Computed values

crystal & symmetry & system & method & remark & result \\
\hline
Hg4MgS5 & R3m & - & DFT-PBEsol & without LO-TO splitting & top optical phonon 346 cm-1 \\
Ba₂Sr₂Pd & P4/mmm & - & DFT-HSE06 & - & calculated band gap 0.00 eV \\
GaAl₂P₃ & C222₁ & - & DFT (LDA) & - & calculated band gap 1.48 eV \\
Ag₃C₃N₃Te₂S & Cm & - & DFT-HSE06 & - & calculated band gap 2.96 eV \\
Cd₃Be₃S₂Se₄ & P3m1 & - & DFT-r2SCAN & - & hole mass (harmonic mean over directions) 0.495 m_e \\
LaZn₃Si & P4mm & - & DFT-r2SCAN & - & phonon-limited resistivity at 300 K 31.5 μΩ cm \\
Sr₆Ag₃Al₂Sn & C2 & - & optB88-vdW & doubtful: it includes the strain energy of another functional's geometry & energy of mixing from Sr2AgAl and Sr2AgSn in the Amm2 structure 0.884 meV/atom \\
AlInWO₆ & P312 & - & HSE12+SOC & - & bulk modulus 252 GPa \\
Cu₂Ga & P3̄m1 & - & PET-OMAD-S (machine-learned potential) & - & volume 12.4 Å³/atom \\
Ca₃GeS₄ & Pmm2 & - & TASK & - & mean electron mass 0.50 m_e \\
BaMgC4 & Cmmm & on the lattice of CaMgC4 & DFT (LDA) & doubtful: the gap is so narrow that the bands may be crossed or inverted & calculated band gap 0.11 eV \\
MgSnF6 & Fm-3m & - & DFT-HSE06 & - & volume 15.4 Å³/atom \\